Computed values

Crystal	Symmetry	Case	Method	Remark	Result
zinc-blende Si0.5Ge0.5	-	copper on the silicon site (CuSi), an ordered alloy, charge -3, atom: Ge with 1 Cu at 2.29 Å and 3 Si at 2.39 Å, 2.3 Å from the defect	PBEsol ΔSCF on r2SCAN geometries	such values missed their lab check; one k-point can split like atoms by about 0.3 eV	ΔBE(Ge 2p) vs. defect-free bulk -1.43 eV
rutile SnO2	P42/mnm	Ga on Sn's site next to In on Sn's site, charge -1, spin 1/2, about Cs symmetry, nucleus: Ga with 6 O at 1.91 to 2.13 Å, part of the defect, 2.13 Å from the atom with the most spin	PBEsol on HSE06 geometries	-	⁶⁹Ga quadrupole coupling constant -6.49 MHz; net unpaired spin inside the atomic Voronoi polyhedron -0.006 electrons
cubic InP	F-43m, no. 216	ruthenium on the indium site (RuIn), spin-polarized, total moment 0 μB at charge state +1 and 1 μB at charge state 0	HSE06 hybrid DFT	-	ε(0/+) − Ev 0.83 eV; Ec − ε(0/+) 0.52 eV
reaction Hf(N(CH3)2)(NH3)(Cp)* → Hf(HN(CH3)2)(NH2)(Cp)* on Hf/N-terminated HfN(100)	-	-	RPBE//rev-vdW-DF2	this method puts whole depositions too far uphill	reaction energy with each species adsorbed separately -0.41 eV
bare Ru(0001)	-	C atom (bonded to H, 2 C and Hf; one of 6 alike) of intact adsorbed HfCp2Me2, coverage 0.99 per nm²	RPBE ΔSCF on r2SCAN+rVV10 geometries	not checked against measurements; partly dissociated, with a bond stretched by over 18%	core-level C 1s binding-energy shift (relative to C bonded to H, 2 C and Hf in gaseous HfCp2Me2, after adding the adsorbate-free surface's work function) -0.69 eV
interfacial Zr in the Rh(111)/Ta-TaN(0001) coincidence interface (Ta-terminated TaN, WC structure type)	-	substitutional solute on the Rh sublattice at 3.3 Å from the interfacial plane, 1.00 nm² per solute, 16:13 supercell matching, rotation 13.9°, in-plane strain in TaN of 1.5% and 1.5%	r2SCAN meta-GGA	not checked against measurements; an idealized interface, with no sites tried inside the TaN	segregation energy from substitutional solution in bulk rhodium (negative when the solute is bound) 0.08 eV
zinc-blende GaAs	F-43m, no. 216	pair made of tin on the gallium site and a vacant gallium site (SnGa–VGa), minimum-energy configuration at every charge state	DD-r2SCAN	-	ε(−/0) − Ev 0.31 eV; pressure coefficient of the energy separation from the VBM up to the (0/-1) level -12 meV/GPa; d[EC − ε(0/-1)]/dP 126 meV/GPa
W/o-HfO2/W stack in short circuit ((001)-oriented Pca2_1 film, (110)-oriented metal)	-	8 cation planes thick, bcc W strained to fit the film, abrupt single-domain model, polarization counted from cubic fluorite, with 1/2 N added for each outermost cation at its top interface, polarized away from the top interface	HSE06 band edges on the r2SCAN+rVV10 line-up	this method missed its lab check	Φn (P pointing away from the interface) 2.39 eV; φBn at the interface where P points from the film into the electrode 2.79 eV; hole SBH at the interface on the tail side of the polarization vector 3.76 eV; EF − EV at the interface that the polarisation points towards 3.37 eV
AlAs	F-43m, no. 216	under uniaxial compression along [110], all other stress components relaxed	r2SCAN meta-GGA	not checked against measurements; approximate; only a few wavevectors were tested	ideal strength (true stress, limited by elastic instability) 20.9 GPa; compressive ε_eng at instability onset 13.0 %
MoCl4 adsorbed on Si-terminated Mo3Si(110) precovered with 14.8 H per nm²	-	1.35 nm² cell	optB88-vdW//rev-vdW-DF2	the same calculation in rev-vdW-DF2 missed its lab check on clean surfaces; an adsorbed state may be short-lived; it may split as it lands	change in adsorption energy relative to the clean surface (positive = weaker binding) 0.27 eV
the reaction CN* → C* + N* on Co/Si-terminated CoSi2(110)	-	-	r2SCAN+rVV10//rev-vdW-DF2	not checked against measurements	reaction energy with each species adsorbed separately 0.25 eV
amorphous InGaZnO4 slab bearing 6.9 OH per square nanometer of surface	-	band of the O-H stretch of weakly hydrogen-bonded OH bonded to In and Zn (one mode per cell) at the reacting site after the step O-H* + O-SiH2(NHtBu)* → (O)2SiH2* + tBuNH2 (earlier: SiH2(NHtBu)2 binds at O-H and loses NHtBu as tBuNH2), in-plane cell area of 1.2 nm²	DFT (PBEsol)	not checked against measurements; one small patch, and a learned potential made the glass; the product may have lower forms	infrared intensity I⊥ (per cell, field perpendicular to the surface plane) 6.6 km/mol
amorphous Ga-Zn oxide (Ga:Zn = 1:5)	-	O atom (bonded to 1 Ga and 2 Zn; 2.68 Å from the defect) at interstitial H (charge -1; as H on metal; nearest metals Zn at 1.6 Å, Ga at 2.6 Å, Zn at 2.7 Å, Zn at 3.0 Å and Ga at 3.0 Å)	r2SCAN meta-GGA	such values missed their lab check; a learned potential made the glass; usually not the lowest form at this charge; includes a lasting rearrangement of the glass	oxygen-17 quadrupolar coupling C_Q 5.09 MHz; quadrupole asymmetry parameter η 0.55
clean α-Al2O3(0001) slab	-	C atom (bonded to 3 H and C; one of 2 alike) of intact adsorbed iPrOH, surface coverage 0.73 nm⁻²	HSE06 ΔSCF on r2SCAN+rVV10 geometries	not checked against measurements	C 1s core-level shift (CLS) relative to C bonded to 3 H and C in gas-phase iPrOH, averaged over 2 such atoms -0.22 eV
Si-Br bond cleavage in Si(SiH3)3-Br (cluster model of halogen-etched Si) by aqueous OH⁻	-	6 more waters included explicitly, 1 mol dm⁻³ etchant, proceeds directly with no adduct	ωB97M-V/C-PCM//B3LYP-D4	this method missed its lab check; no saddle was found, so a constrained structure stands in for it	G(TS) − G(separated reactants) for Si–O bond making, Si–Br bond breaking and 2 H transfers at 25 °C 32.4 kJ/mol
reaction SiH3CH3* → CH3* + SiH3* on Si/Ti-terminated C54-TiSi2(131) (axes a < b < c)	-	-	harmonic transition-state theory on RPBE//rev-vdW-DF2	a lower path, on which other bonds change too, may exist	lg(k_fwd/s⁻¹) at 200 °C -1.5; lg(k_fwd/s⁻¹) at 300 °C 0.9; lg(k_fwd/s⁻¹) at 400 °C 2.5; log10 of the reverse rate coefficient in s⁻¹ per surface site at 300 °C, for unit coverages of the reacting species -1.1; log10 of the reaction probability per gas-surface collision at 300 °C -12.4